formula	space group	case	theory	average electron effective mass [m_0]
Bi<sub>2</sub>Si<sub>3</sub>O<sub>9</sub>	P6<sub>3</sub>/m	+2.4% uniaxial strain along [1-100], other dimensions held	r²SCAN	0.86